{"formula": "amorphous In-Ga-Zn oxide (In:Ga:Zn = 3:1:1)", "case": "O atom (bonded to 2 In and 2 Zn; 2.68 Å from the defect) at an O vacancy holding two H (charge +2; as one H on metal and a hydroxyl; the missing O was bonded to 1 In and 3 Zn; nearest metals In at 2.0 Å, Zn at 2.1 Å, Zn at 2.3 Å, Zn at 2.8 Å and Zn at 3.1 Å)", "xc": "r2SCAN", "remark": "such values missed their lab check; a learned potential made the glass", "quadrupole coupling C_Q of ¹⁷O [MHz]": 5.09, "field-gradient asymmetry η": 0.15}
{"formula": "displacement of 2 H2O from aqueous [Sc(H2O)7]³⁺ by one SO4²⁻ ion to form [Sc(SO4)(H2O)5]⁺", "case": "ligand, in any protonation state: sulfate", "xc": "DLPNO-CCSD(T)/CBS//B3LYP-D4 plus ωB97M-V/SMD solvation with no outer waters", "remark": "the same calculation in ωB97M-V/SMD missed its lab check; the method's mean absolute error on like measurements is 9.5 log units", "log10 of the binding constant at 25 °C": 20.4}
{"formula": "β-Si3N4(0001) with 6.0 NH2 and 6.0 NH per nm²", "case": "band of the antisymmetric N-H stretch of weakly hydrogen-bonded NH2 bonded to Hf and Si (one mode per cell) at the reacting site before the step N-HfCl3* + NH3 → N-HfCl2(NH2)* + HCl (earlier: HfCl4 binds at N-H and loses Cl as HCl), 1.5 nm² cell", "xc": "r2SCAN+rVV10", "mean length of the stretching bonds [Å]": 1.013, "Cartesian force constant between the bond's two atoms (along the bond) [eV/Å²]": 41.1, "hydrogen-bond length from H to N [Å]": 2.26}
{"formula": "non-crystalline SiO2 carrying 4.1 OH per nm² of surface", "case": "Si atom (bonded to 2 H, and to O of the surface) of intact adsorbed SiH2, adsorbed at an areal density of 0.69/nm²", "xc": "HSE06 ΔSCF on r2SCAN+rVV10 geometries", "remark": "its lab check passed, but had no case like this; one small patch, and a learned potential made the glass; the surface is metastable, as it has a lower form; at best metastable, as a reacted form is lower", "core-level Si 2p3/2 binding energy (from the vacuum level of the adsorbate-free surface, calibrated to one measured line) [eV]": 106.20, "core-level Si 2p3/2 binding-energy shift (relative to the substrate's own line) [eV]": -2.71}
{"formula": "monoclinic ZrO2", "sg": "P21/c", "case": "La migration by the interstitial mechanism, path: the lowest for long-range travel along one line, charge +3", "xc": "PBEsol", "remark": "not checked against measurements", "migration barrier [eV]": 1.79}
{"formula": "zinc-blende Si0.5Ge0.5", "case": "V_{Ge} center, chemically ordered alloy, total spin moment of 2 μ_B in the -2 charge state and 1 μ_B in the -3 charge state", "xc": "DD-r2SCAN", "remark": "the same atoms are lower as another defect; the spin is unsure; it has rearranged away from the named sites", "transition level above valence band (-2/-3) [eV]": 0.42, "transition level below conduction band (-2/-3) [eV]": 0.68}
{"formula": "NH2NH on the Hf/N-terminated (100) surface of HfN", "xc": "optB88-vdW//rev-vdW-DF2", "remark": "the same calculation in rev-vdW-DF2 missed its lab check; the program warned about an electronic state", "formation energy (against NH3(g) and H2(g)) [eV]": -0.06}
{"formula": "clean Ru(0001)", "case": "surface Ru atom (bonded to H and 9 Ru, and to Si of the adsorbate; 0.1 Å above the adsorbate-free surface's top heavy atom; one of 3 alike) beside reacted SiH3Cl (split into ClSi (on Ru) and 3 × H (on Ru)), adsorbed at an areal density of 0.99/nm²", "xc": "PBEsol ΔSCF on r2SCAN+rVV10 geometries", "remark": "its lab check passed, but had no case like this; other products may be lower", "core-level Ru 3d5/2 binding energy (from the Fermi level, calibrated to one measured line) [eV]": 279.61, "core-level Ru 3d5/2 binding-energy shift (relative to the substrate's own line) [eV]": -0.38}